Crystal  Space group  Case  Theory  Remark  Result
AgSO3F  P21, #4  fluorine interstitial  DD-RSH-CAM  further charges may be stable  acceptor ionization energy (0/−1) 2.89 eV; (0/−1) level's depth below the conduction band minimum 4.48 eV
3C-SiC  F-43m  Gd on C's site  HSE06  further charges may be stable; 4f levels left out  (+3/+2) level relative to the valence band maximum 1.12 eV; (+3/+2) level's depth below the conduction band minimum 1.11 eV; (+2/+1) level relative to the valence band maximum 1.60 eV; (+2/+1) level's depth below the conduction band minimum 0.63 eV